Task: estimate the DFT (PBEsol) result for AgIn₈ [I4/mmm] (at 2 GPa).
Answer: density of states N(E) averaged over approximately EF ± 0.2 eV 0.415 states/eV per atom